| formula | space group | method | remark | mixing enthalpy with respect to R-3 Sc2O3 and R-3 Ga2O3 [meV/atom] |
|---|---|---|---|---|
| Sc3GaO6 | R-3 | HSE03 | doubtful: it includes the strain energy of another functional's geometry | 21.57 |